Q: What does PET-MAD corrected by r2SCAN, by classical dynamics give for Be1 Li1 N1 in P21/c (element: Li, temperature: 900, vacancies: 2)?
A: The log10 of the Li tracer diffusion coefficient (or its upper bound) at 900 K with 2% Li vacancies, from MD with a DFT-corrected potential is -7.00 cm²/s, the log₁₀ Li-ion conductivity (or upper bound) at 900 K with 2% Li vacancies from MD with a DFT-corrected potential is -1.70 S/cm and the activation energy for Li diffusion with 2% Li vacancies from MD with a DFT-corrected potential is 0.57 eV.